amorphous InGaZnO4, O atom (bonded to 2 In and 2 Zn; 3.58 Å from the defect) at interstitial H (charge +1; as a hydroxyl; nearest metals Ga at 2.3 Å, In at 2.7 Å, In at 2.8 Å, Ga at 2.8 Å and In at 3.0 Å) / DFT (r2SCAN) (remark: such values missed their lab check; a learned potential made the glass) / ¹⁷O QCC (C_Q) 1.85 MHz / quadrupolar asymmetry 0.67
Hf(NEtMe)4 adsorbed on α-cristobalite SiO2(101) with 4.9 single silanols per nm², coverage 0.61 per nm², reacted: HfC12H34N4 (with H2 from the surface, on O) / RPBE-D3//r²SCAN+rVV10 (remark: the same calculation in r2SCAN+rVV10 missed its lab check; other products may be lower) / energy change on reactive adsorption of the gas-phase molecule (negative if exothermic) -2.76 eV